Computed values

Task: estimate the PBEsol+DMFT result for KLiRhF6 (11-20) [No. 149] (thickness t = 10.5 Å).
Answer: calculated bandgap energy 0.00 eV

Q: What does HISS give for Ta3WRu2 (001) [No. 74] (thickness t = 20.1 Å)?
A: The vacuum work function is 5.03 eV.

Q: What does MACE-MPA-0 (machine-learned potential) give for a neutral arsenic-on-tellurium antisite (AsTe) (6-fold site) in a sheet of As2Te3 (arsenic(III) telluride) (supercell size: 35 atoms, chemical potential limit: As-rich)?
A: The ΔE_f is 0.72 eV.

Q: What does r²SCAN+D3(BJ)-ATM give for the (100) surface of VW [Cmmm] (7.7 Å film) (remark: doubtful: it includes the strain energy of another functional's geometry)?
A: The surface energy γ is 3.81 J/m2.